DFT results

Calculations on rhombohedral Sr₂CaGa₃Ge₃H₃ (R3, rhombohedral) with PET-OMat-S+D3(BJ) (machine-learned potential) yield a volume of 18.2 Å³/atom.